Compound & Space group & Case & Theory & Volume [A^3/atom] \\
\hline
ordered Ta0.5Nb0.5Co3 & #123 & +1% uniaxial strain along [100] & MACE-MPA-0 (machine-learned potential) & 12.2 \\
Cu2SrO2 & I41/amd & - & DFT (PBE) & 15.2 \\
ordered Hf0.75Ti0.25N & #65 & -1% biaxial strain in the (100) plane & DFT (PBE) & 11.1 \\
Ta3WC4 & #15 & -0.8% uniaxial strain along [100] & PET-MAD-S 1.6 (machine-learned potential) & 10.9 \\
SrPd2AsSb & #107 & - & PET-MAD-S 1.6 (machine-learned potential) & 21.8 \\
RuCu3 & #65 & - & PET-OMat-S (machine-learned potential) & 12.5 \\
ordered In0.5Al0.5N & #156 & +0.75% uniaxial strain along [0001] & CHGNet 0.3.0+D3(BJ) (machine-learned potential) & 13.0 \\
MnFe2 & Fmmm & -1.6% biaxial strain in the (010) plane & PET-OMat-S (machine-learned potential) & 11.0 \\